When Na2FeAlMo2O10 (P-1) is calculated with r2SCAN+U, the largest atomic moment is 3.97 μB, the magnetisation is 0.00 T and the lead of parallel spins over the best other order is -4 meV per magnetic atom.

We ran r2SCAN+rVV10 on LiFeSe2 (Pna21) and found that its density is 4.02 g/cm³, its energy above competing phases is 5 meV/atom and its cohesive energy is 3.75 eV/atom.

When Sc2FeCoRu2Sb2 (P-4m2) is calculated with DFT-r2SCAN, the volume is 15.4 Å³/atom.

When Ba2TiSiO6 (P-3m1) is calculated with DFT-r2SCAN, the density is 5.34 g/cm³ and the cohesive energy is 6.17 eV/atom.

When SrMnGe2O6 (C2/c) is calculated with r2SCAN+U, the largest atomic moment is 4.25 μB, the magnetisation is 0.00 T and the lead of parallel spins over the best other order is -5 meV per magnetic atom.

We ran DFT-r2SCAN on Ta4As3 (I-43d) and found that its formation energy is -0.38 eV/atom.

When the (20-21) surface of ZrTiVMn3 (P-3m1) is calculated with DFT-r2SCAN, the surface energy is 2.06 J/m2.

We ran r2SCAN+rVV10 on YZrAsS5 (P212121) and found that its density is 4.20 g/cm³, its energy above competing phases is 38 meV/atom and its cohesive energy is 5.07 eV/atom.

When Ga2RuO5 (Pc) is calculated with DFT-r2SCAN, the magnetic moment is 0.00 μB/atom.

When WAsO4 (Pna21) is calculated with r2SCAN+rVV10 (remark: the magnetic order is undecided), the largest atomic moment is 0.39 μB, the magnetisation is 0.14 T, the size of the spin polarisation at Fermi level is 75 % and the lead of parallel spins over the best other order is 1 meV per magnetic atom.

When Ga3VO6 (P-1) is calculated with r2SCAN+U, the formation energy is -2.26 eV/atom.

We ran DFT-r2SCAN on Ti4Fe3Pd4Sn4 (P-43m) and found that its bulk modulus is 140 GPa.

We ran DFT-r2SCAN on LiInSe2 (R-3m) and found that its magnetic moment is 0.00 μB/atom.

We ran DFT-r2SCAN on Mn4OsIr2Ga (P4/mmm) and found that its density is 13.02 g/cm³, its energy above competing phases is -5 meV/atom, its cohesive energy is 5.13 eV/atom and its states at Fermi level is 0.45 per eV per atom.

We ran DFT-r2SCAN on CaTi2VN4 (P2/c) and found that its magnetic moment is 0.00 μB/atom.

When NbSbSe4 (P3) is calculated with r2SCAN+rVV10, the formation energy is -0.60 eV/atom.

We ran r2SCAN+rVV10 on Cu2MnHfS4 (C2/m) and found that its volume is 18.1 Å³/atom.

When TiTa4Se6S2 (P63/mmc) is calculated with r2SCAN+rVV10, the density is 8.28 g/cm³, the cohesive energy is 5.80 eV/atom and the states at Fermi level is 0.395 per eV per atom.

When YGe2N3 (Cmce) is calculated with DFT-r2SCAN, the volume is 15.1 Å³/atom.

When Ti3Cu3Sb4 (Fdd2) is calculated with r2SCAN+rVV10, the density is 7.11 g/cm³, the energy above competing phases is 234 meV/atom, the cohesive energy is 3.97 eV/atom and the states at Fermi level is 0.43 per eV per atom.

We ran DFT-r2SCAN on the (130) surface of CaSc2O4 (Cmcm) and found that its ionization potential is 4.88 eV.

We ran r2SCAN+rVV10 on MgC2 (P42/mnm) and found that its volume is 12.6 Å³/atom.

When BeGa2Te2 (I-4m2) is calculated with r2SCAN+rVV10, the formation energy is -0.12 eV/atom.

When β-BeO is calculated with DFT-r2SCAN, the computed least direct gap is 8.12 eV. Experiment gives BeO (P63mc) a band gap of 10.59 eV (ground-state structure, not zinc-blende; at Γ).

When V2O3 (Pbcn) (bands: r2scan, kelvin: 600) is calculated with r2SCAN+DMFT on the frontier bands at 600 K, paramagnetic, the lasting local moment by DMFT on the frontier bands is 2 μB.

When MgAl3O (P4/nmm) is calculated with DFT-r2SCAN, the volume is 13.6 Å³/atom.

We ran DFT-r2SCAN on Fe3Ge2 (R-3m) and found that its bulk modulus is 123 GPa.

When the (100) surface of SbAs (C2/m) is calculated with r2SCAN+rVV10, the work function is 4.25 eV.

When GdIrO3 (P21/c) is calculated with DFT-r2SCAN (remark: the magnetic order is undecided), the largest atomic moment is 6.86 μB, the magnetisation is 0.00 T, the size of the spin polarisation at Fermi level is 0.00 % and the lead of parallel spins over the best other order is -24 meV per magnetic atom.

We ran DFT-r2SCAN on LiBa2Ge3 (P6/mmm) and found that its shear modulus is 31 GPa and its Young's modulus is 74 GPa.

When Sc3Ni5Cu7Cd3 (P63mc) is calculated with r2SCAN+rVV10, the volume is 13.6 Å³/atom.

We ran r2SCAN+U on LaMnAlO4 (P1) and found that its computed band gap is 1.12 eV.